DFT results

Within r2SCAN, a (101)-oriented surface of monoclinic BaSr₃Ag₄ in Pm (remark: on the Sr side of (101), N next to Ba and Sr, H to Ag and Ba) is found to have a r2SCAN activation energy for dissociation of adsorbed NH₃ of 0.88 eV, a DFT-r2SCAN reaction barrier for NH₃ dissociation starting from the free molecule and clean surface of 0.18 eV and a r2SCAN transition-state energy for NH₃ dissociation of 0.18 eV.
Within r2SCAN, a (102)-oriented surface of tetragonal GaAl₃Sb₄ in I4̄2m (remark: on (102), N next to Al, H to Sb) is found to have a r2SCAN activation energy for dissociation of adsorbed NH₃ of 1.38 eV, a r2SCAN transition-state energy for NH₃ dissociation of -0.14 eV and a r2SCAN dissociative adsorption energy of NH₃ (adjacent fragments) of -0.56 eV.